First-principles data

According to rev-vdW-DF2, WOF<sub>4</sub>* + Si* -> WOF<sub>3</sub>* + SiF* on W (110) (remark: this method puts whole depositions too far uphill) has a reaction energy (each species adsorbed separately) of -1.07 eV.
According to a collision-limit estimate on r2SCAN-D4//PBE0-D3(BJ), the gas-phase reaction AuCl(C2Me2) → AuCl + butyne (C2Me2: 2-butyne, butyne: 2-butyne) (remark: not checked against measurements) has a log10 of an upper bound on the high-pressure rate constant in s⁻¹ (200 °C) of -6.8, a log10 of an upper bound on the high-pressure rate constant in s⁻¹ (300 °C) of -2.6 and a log10 of an upper bound on the high-pressure rate constant in s⁻¹ (400 °C) of 0.3.
According to r²SCAN, an O atom (neighbours Zn at 1.98 Å (which has 4 O), In at 2.17 Å (5 O), In at 2.19 Å (5 O), In at 2.47 Å (6 O); 2.48 Å from the defect) at interstitial H (charge 0; as H on metal; nearest metals Zn at 1.7 Å, In at 2.2 Å, In at 2.8 Å, In at 3.0 Å and Ga at 3.2 Å) in amorphous InGaZnO_x (In/Ga/Zn molar ratio 10/1/1) (remark: a learned potential made the glass; the structure isn't a minimum in HSE06; this form is never the stable one in HSE06) has an isotropic ¹⁷O hyperfine coupling of -28.7 MHz, a principal ¹⁷O hyperfine value (smallest in size) of -9.6 MHz, a principal ¹⁷O hyperfine value (middle in size) of -9.8 MHz and a principal ¹⁷O hyperfine value (largest in size) of -66.7 MHz.
According to r2SCAN+rVV10 on rescaled rev-vdW-DF2 geometries, Ge substituting for one Ni atom at a depth of 0.5 Å in Ni/Si-terminated NiSi(111) (lattice constants ordered b < a < c) (remark: the same calculation in rev-vdW-DF2 missed its lab check on pure metals; a host atom moved far off its site) has a substitution energy (Ge taken from solid Ge, Ni returned to ferromagnetic solid Ni) of 0.88 eV and a segregation energy (from the like site 4.0 Å deep, negative if this site is favored) of -2.24 eV.
According to LAK on r2SCAN geometries, an O atom (bonded to 2 Ga and 1 Zn; 2.88 Å from the defect) at interstitial H (charge -1; as a hydroxyl; nearest metals Zn at 2.6 Å, Zn at 2.6 Å, In at 2.7 Å, Ga at 2.8 Å and Ga at 3.1 Å) in a-InGaZnO<sub>4</sub> at a low density of 4.75 g/cm³ (remark: such values missed their lab check; a learned potential made the glass; metals trap two of the electrons, and in HSE06 such forms are almost never as stable as charge +1) has a quadrupole coupling C_Q of ¹⁷O of -4.46 MHz.
At the r²SCAN level, sulfur at the coincidence-lattice interface between the (001) faces of Cu and TiN (one impurity atom per 0.83 nm², near-coincidence match of 13:9 surface cells, in-plane rotation 33.7°, misfit accommodated by straining TiN 1.5% and 1.5%) (remark: this method missed its lab check; an idealized interface, with no sites tried inside the TiN) shows a Rice-Wang change in the work of separation per solute atom (negative if embrittling) (solute on the TiN fracture surface) of -0.18 eV and a change in the work of separation per area (solute on the TiN fracture surface) of -0.03 J/m².
At the PW6B95-D3(BJ)//ωB97X-D3(BJ) level, the CH<sub>3</sub>CH<sub>2</sub>SH···Si(O)(OSiH<sub>3</sub>)<sub>3</sub> reactant complex on the gas-phase pathway to CH<sub>3</sub>CHSH + Si(OH)(OSiH<sub>3</sub>)<sub>3</sub> (doublet; second reactant: a molecular model of a non-bridging oxygen, which is an Si-O radical; surface modeled: silica) (remark: not checked against measurements) shows an enthalpy at 298 K relative to the separated reactants of -73.7 kJ/mol.
According to HSE06 + Boltzmann transport with a constant relaxation time, Heusler Ni<sub>2</sub>ZnGe (relaxed using the r2SCAN functional) (remark: the same calculation in r2SCAN missed its lab check on Hall coefficients for a constant mean free path) has an ordinary weak-field Hall coefficient at 295 K (negative if electron-like) of 0.457 ×10⁻¹⁰ m³/C.
At the r2SCAN+rVV10 level, wurtzite-structure GaN containing 4.17 at.% magnesium and 2.08 at.% tantalum relative to total cations (stress-free, Ga<sub>45</sub>Mg<sub>2</sub>TaN<sub>48</sub> SQS supercell, one configuration) shows a density of 6.117 g/cm³, an effective polar phonon frequency (perpendicular to c) of 550 cm-1 and an effective polar phonon frequency (along c) of 522 cm-1.
According to optB88-vdW//rev-vdW-DF2, CH<sub>3</sub>O(a) → CH<sub>3</sub>(a) + O(a) on the Si-terminated (10-12) face of NbSi<sub>2</sub> (remark: not checked against measurements; the surface itself rearranges) has a reaction energy (each species adsorbed separately) of -1.32 eV.
According to LAK on r2SCAN geometries, an O atom (bonded to 3 In and 1 Zn; 2.65 Å from the defect) at an O vacancy holding two H (charge 0; as two H on metals; the missing O was bonded to 3 In and 1 Ga; nearest metals Ga at 1.9 Å, In at 2.3 Å, In at 2.3 Å, In at 2.4 Å and In at 3.5 Å) in amorphous In-Ga-Zn oxide (In:Ga:Zn = 5:1:3) (remark: such values missed their lab check; a learned potential made the glass; the sign means little, as η is near 1) has a quadrupole coupling C_Q of ¹⁷O of 2.25 MHz.
According to PBE0-D3(BJ)//ωB97X-D3(BJ), the gas-phase dissociative ionization e⁻ + Ru(CO)4(CNMe) → Ru(CO)4 + CNMe⁺ + 2 e⁻ (CNMe: methyl isocyanide) (remark: not checked against measurements) has a thermochemical threshold energy at 0 K of 12.90 eV.
At the BEEF-vdW on rescaled rev-vdW-DF2 geometries level, the Sc-terminated ScSi(010) slab with B substituted at one Sc site 2.6 Å below the surface (axes c < a < b, B relaxes off the site) (remark: the same calculation in rev-vdW-DF2 missed its lab check on pure metals; metastable, as a structure with a displaced host atom lies over 1 eV lower; reference state: run without spin, though it may be magnetic) shows a segregation energy (from the like site 4.8 Å deep, negative if this site is favored) of 0.18 eV.
According to rev-vdW-DF2, Co(CO)<sub>3</sub>(NO) on unpassivated RuAl(110) (associative (non-dissociative) adsorption at 1.00 nm⁻²) (remark: at best metastable, as a reacted form is lower in r2SCAN+rVV10) has a shortest bond from adsorbate N to surface Ru of 1.98 Å.
At the r2SCAN+rVV10 level, an unsupported 2-cation-layer (010) slab cleaved from ferroelectric o-ZrO<sub>2</sub> (Pca21) (P ∥ c, 2 H<sub>2</sub>O(ads) per face, 27 Å² cell) (remark: not checked against measurements) shows a mean cation Bader charge in cation layer 1 (counted from the surface, mean of both faces) of 2.69 e.
According to binary-encounter-Bethe (BEB) theory on Hartree-Fock orbitals with an ωB97M-V threshold, gaseous Ru(EtCp)Me(CO)2 (name: dicarbonyl(ethylcyclopentadienyl)(methyl)ruthenium) (remark: not checked against measurements; Hartree-Fock's electronic state may differ from DFT's) has a total electron-impact ionization cross section at 70 eV of 28.0 Å², a total electron-impact ionization cross section at 100 eV of 27.8 Å², a total electron-impact ionization cross section at 200 eV of 22.7 Å², a total electron-impact ionization cross section at 500 eV of 13.6 Å² and a total electron-impact ionization cross section at 1000 eV of 8.32 Å².
At the HSE06 ΔSCF on r2SCAN+rVV10 geometries level, a surface N atom (bonded to H and Si, and to Si of the adsorbate; donating an H bond to N; level with the adsorbate-free surface's top heavy atom) beside the adsorbed product of the step N-SiH3* + H → N-SiH2* + H2 (earlier: SiH3(NiPr2) binds at N-H and loses NiPr2 as HNiPr2) on β-Si<sub>3</sub>N<sub>4</sub>(0001) surface with 6.0 NH<sub>2</sub> and 6.0 NH groups per nm² (coverage 0.67 × 10¹⁴ cm⁻²) (remark: its lab check passed, but had no case like this; the product may have lower forms) shows a core-level N 1s binding energy (from the vacuum level of the adsorbate-free surface, calibrated to one measured line) of 401.56 eV and a core-level N 1s binding-energy shift (relative to the substrate's own line) of 1.12 eV.
According to harmonic transition-state theory on rev-vdW-DF2, the surface reaction Co(PF<sub>2</sub>)(PF<sub>3</sub>)_ads → Co(PF<sub>3</sub>)_ads + PF<sub>2</sub>_ads at the Al/Co-terminated (110) surface of CoAl (remark: this method missed its lab check on barriers; an earlier saddle may be higher) has a log10 of the forward rate constant in s⁻¹ (200 °C) of 5.1, a log10 of the forward rate constant in s⁻¹ (300 °C) of 6.4, a log10 of the forward rate constant in s⁻¹ (400 °C) of 7.4 and a log10 of the backward rate constant in s⁻¹ (300 °C, per site at unit coverages) of 6.1.
At the ωB97M-V//ωB97X-D3(BJ) level, the gas-phase DEA channel TiCl<sub>2</sub>(NH<sub>2</sub>) + e⁻ → TiCl<sub>2</sub> + NH<sub>2</sub>⁻ (remark: not checked against measurements) shows a thermochemical threshold energy at 0 K of 3.12 eV.
At the PBE0-D3(BJ)/SMD//B3LYP-D4 level, the aqueous cleavage of the B-N bond of B(OH)2-NHB(NH2)2 (a cluster model of boron nitride) by F⁻ (3 extra explicit H2O, [etchant] = 1 M, associative pathway) (remark: this method missed its lab check; the change with temperature is unreliable) shows a log10 of the Eyring rate per bond in s⁻¹ (80 °C, 1 mol/L of etchant) of 0.3.
At the RPBE + transition-state theory with r2SCAN vibrations level, orthorhombic CaSi (Cmcm) (0.2 at% Si above stoichiometry) (remark: the same calculation in r2SCAN missed its lab check on diffusion in compounds; a lower path may exist) shows a Arrhenius activation energy at 300 °C of the net-transport (not tracer) diffusivity of whole formula units (along c) of 1.51 eV, a log10 of the net-transport (not tracer) diffusivity of whole formula units in cm²/s at 100 °C (along c) of -22.3, a log10 of the net-transport (not tracer) diffusivity of whole formula units in cm²/s at 300 °C (along c) of -15.6 and a log10 of the net-transport (not tracer) diffusivity of whole formula units in cm²/s at 400 °C (along c) of -13.6.
At the r2SCAN+rVV10 with HSE06 band edges level, sulfur-site oxygen (O<sub>S</sub>) in rhombohedral MoS<sub>2</sub> (3a site, CN = 3 (Mo), d<sub>avg</sub> = 2.40 Å) shows an only stable charge of 0.00 e.
At the r2SCAN with half a core hole level, an O atom (neighbours In at 2.02 Å (which has 5 O), In at 2.06 Å (5 O), In at 2.32 Å (6 O)) in amorphous InGaZnO_x (In/Ga/Zn molar ratio 2/2/1) (quenched, defect-free, sample ID 3, 1 eV broadening applied, energy calibrant: measured ZnO peak) (remark: such values missed their lab check; a learned potential made the glass) shows an onset of the O K-edge absorption (where the cross-section reaches 0.25 Mb) of 530.79 eV, a centroid of the O K-edge absorption (over 528 to 548 eV) of 538.14 eV, a peak energy of the O K-edge absorption (1st of 2 peaks) of 532.6 eV and a peak energy of the O K-edge absorption (2nd of 2 peaks) of 536.6 eV.
According to transition-state theory on RPBE//r2SCAN+rVV10, the etch step *IrO2 + *O → IrO3(g) (the Ir is an adatom, and takes O from the terrace) on Ir(111) with 3.9 O/nm² on the terrace (1.02 nm² surface cell) (remark: not checked against measurements; a higher saddle may lie on the way; its electronic state is in doubt; the products lie above the transition state) has a log10 of the rate constant of crossing the barrier in s⁻¹ (25 °C) of -4.0, a log10 of the rate constant of crossing the barrier in s⁻¹ (250 °C) of 3.3 and a log10 of the rate constant of crossing the barrier in s⁻¹ (600 °C) of 7.2.
At the ωB97M-V//ωB97X-D3(BJ) level, bond cleavage in gaseous FCN⁻ yielding CF⁻ and a neutral N atom (parent molecule: cyanogen fluoride) (remark: not checked against measurements) shows a dissociation energy at 0 K of 7.15 eV.
According to HSE, hafnium-site titanium neighboring an oxygen vacancy (Ti<sub>Hf</sub>–V<sub>O</sub>) in monoclinic HfO<sub>2</sub> (charge 0, spin 1, on the O site with 3 Hf at a mean 2.08 Å, about C1 symmetry, nucleus: Ti with 6 O at 2.04 to 2.26 Å, part of the defect and with the most spin) has a net spin on the atom (in its Voronoi cell) of 1.280 electrons, a net s spin on the atom (in its PAW sphere) of 0.015 electrons, a net p spin on the atom (in its PAW sphere) of 0.018 electrons and a net d spin on the atom (in its PAW sphere) of 1.072 electrons.
According to r2SCAN+rVV10//rev-vdW-DF2, CH<sub>3</sub>C(CH<sub>3</sub>)N(a) → CH<sub>3</sub>C(CH<sub>2</sub>)N(a) + H(a) on the Al-terminated (110) face of Al<sub>3</sub>Ta (remark: not checked against measurements) has a reaction energy (each species adsorbed separately) of 0.69 eV.
At the r2SCAN + Boltzmann transport with electron-phonon scattering level, FeSi-type PtAl (remark: this method missed its lab check) shows a phonon-limited resistivity at 295 K of 22.6 μΩ cm and an electron mean free path at 295 K, as ρλ over the phonon-limited resistivity of 16.5 nm.
At the GGA-PBEsol level, lutetium-doped wurtzite Al<sub>0.75</sub>Sc<sub>0.25</sub>N (2.08% of cation sites) (zero external stress, random alloy modelled by one Al<sub>35</sub>Sc<sub>12</sub>LuN<sub>48</sub> SQS, no domain walls) (remark: not checked against measurements) shows an elastic constant C11 of 306 GPa, an elastic constant C12 of 144 GPa, an elastic constant C13 of 128 GPa, an elastic constant C33 of 221 GPa and an elastic constant C44 of 96 GPa.
According to RPBE, diffusion of the interstitial O along the Σ5 (210)[001] symmetric tilt grain boundary in CsCl-type NiAl (remark: not checked against measurements) has a migration barrier (along [001]) of 0.35 eV, a migration barrier (along [1-20]) of 2.05 eV, a migration barrier in the easiest direction minus the bulk's of 0.26 eV and a migration barrier in the easiest direction minus the bulk's, plus the segregation energy of -1.74 eV.
At the HSE06 on r2SCAN geometries (VASP) level, Sn on Ge's site at the extrinsic stacking fault on (111) in cubic Ge (Fd-3m) (charge state 0) (remark: not checked against measurements) shows a segregation energy (on the site nearest the fault plane, negative if bound) of -0.011 eV and a segregation energy (on the lowest site near the fault, negative if bound) of -0.029 eV.
According to HSE06 on r2SCAN+rVV10 geometries, Sr substituting for Al at the 180° domain wall on (10-10) in wurtzite AlN (IDB* zigzag wall, q = -1, 93 Å² of wall per defect, wall kept planar as it moves) (remark: not checked against measurements; uncorrected for its images' field, which can attract the wall) has a barrier for the wall to step through the defect (easier direction) of 3.489 eV, a barrier for the wall to step through the defect (harder direction) of 3.766 eV, a highest overall climb for the wall to pass the defect (easier direction) of 3.699 eV and a highest overall climb for the wall to pass the defect (harder direction) of 3.786 eV.